DFT results

At the DFT (PBE) level, cubic TiCrCo4 (F-43m) (-2.25% biaxial strain in the (001) plane, other dimensions held) shows a magnetization M of 1.00 Bohr magnetons per atom.
According to WC, Ti5W3 (Im-3m) has a computed band gap of 0.00 eV.
According to SevenNet-0 (machine-learned potential), trigonal ordered Hg0.5Zn0.5S0.5Te0.5 (P3m1) (at 3 GPa) (remark: without LO-TO splitting) has a top zone-centre optical mode of 269 1/cm.
According to HSE06 hybrid DFT, tetragonal ordered PbHf0.5Ti0.5O3 (I4/m) (+1.6% biaxial strain in the (001) plane, other dimensions held) has a computed band gap of 3.50 eV.
According to BLYP, cubic Mn3ZnN (Pm-3m) (remark: not the ground state; doubtful) has an enthalpy of formation of -0.33 eV/atom.
According to DFT (PBE), orthorhombic Ni2InSb (Pmma) (-1% uniaxial strain along [001]) has a cell length a of 5.131 Å, a lattice parameter b of 4.015 Å, a c of 6.818 Å, a density ρ of 8.370 g/cm³, an avg. NN distance rNN of 2.588 Å and a shortest Ni–neighbor distance in the first coordination shell of 2.565 Å.
At the DFT (PBEsol) level, rhombohedral CsBiF4 (R-3m) (+0.75% shear strain between [0001] and [1-100]) shows a computed band gap of 4.53 eV.
At the PET-OMat-S (machine-learned potential) level, monoclinic Nb2CoAlS2 (Pm) shows a minimum optical phonon frequency ω_min at the Γ point (imaginary modes negative) of 125.6 1/cm.
According to DFT-LDA, tetragonal Pb4SnS3Te2 (I4mm) (-2% uniaxial strain along [110]) has a cell length a of 4.258 Å, a c of 30.32 Å, a density ρ of 7.848 g/cm³, an avg. NN distance rNN of 2.869 Å, a shortest Pb–neighbor distance in the first coordination shell of 2.813 Å and a longest Pb bond length in the first coordination shell of 3.446 Å.
At the PW91 level, cubic RuSi2 (Fm-3m) (remark: without LO-TO splitting) shows a top zone-centre optical mode of 243 1/cm.
At the HSE06@PBE level, Al4MgZnO8 (F-43m) shows a computed lowest direct band-gap energy E_dir of 6.139 eV.
At the r2SCAN meta-GGA level, LaLuAl2O6 (I-42m) shows an enthalpy of formation of -3.56 eV/atom.
At the DFT (PBEsol) level, monoclinic YSc2Ga3N6 (Cm) shows an enthalpy of formation of -1.04 eV/atom.
At the DFT (PBEsol) level, tetragonal Ca2LaTaN4 (I-4m2) shows an enthalpy of formation of -1.25 eV/atom.
According to r²SCAN+D4, triclinic ordered InSe0.25S0.75 (P1) has an average electron effective mass of 0.30 m0.
At the AM05 level, Li2TiWO6 (P4/m) (on the lattice of Li2SnWO6) shows a computed lowest direct band-gap energy E_dir of 1.728 eV.